DFT results

beta-CoAl (110), 10.0 Å slab / revPBE / near-Fermi-level density of states (DOS, window half-width ≈ 0.2 eV): 0.587 states/eV per atom
hcp Fe / DFT-LDA / near-Fermi-level density of states (DOS, window half-width ≈ 0.2 eV): 1.145 states/eV per atom / Fermi-surface average of vF: 3.810 10⁵ m/s